First-principles data

Calculations on an intermediate of the gas-phase ligand exchange NbCp(CO)4 + AlH3 → NbH(CO)4 + AlH2Cp (singlet, with both the old and the new bonds) with ωB97X-D3(BJ) yield a Nb-C distance (bond that the reaction breaks) of 2.50 Å, a Nb-C Mayer bond order (bond that the reaction breaks) of 0.92, a Al-H distance (bond that the reaction breaks) of 1.63 Å, a Al-H Mayer bond order (bond that the reaction breaks) of 0.50, a Nb-H distance (bond that the reaction forms) of 1.93 Å and a Nb-H Mayer bond order (bond that the reaction forms) of 0.40.